Calculated properties

1. clean (110) surface of molybdenum, reaction SiH3(NiPr2) → C6H16NSi* + H* (by C-H scission; SiH3(NiPr2) = (diisopropylamino)silane), 1.12 nm² of surface per supercell: r²SCAN+rVV10 Bader charge of the reacting Mo atom at the transition state 0.26 e, Bader charge of the reacting C atom at the transition state -0.24 e, Bader charge of the reacting H atom at the transition state -0.19 e
2. amorphous SiO2 with 4.1 OH per nm², reaction O-H* + MoCl5 → O-MoCl4* + HCl at a full inhibitor layer of 1,3-diisopropylimidazol-2-ylidene (bound by IiPr + H* → C9H17N2*; 0.7 per nm²), 1.45 nm² cell: r²SCAN+rVV10 (remark: an unconfirmed saddle; one patch of a glass that a learned potential made; the slab has a lower form) Bader charge of the reacting Mo atom at the transition state 2.25 e, Bader charge of the reacting Cl atom at the transition state -0.55 e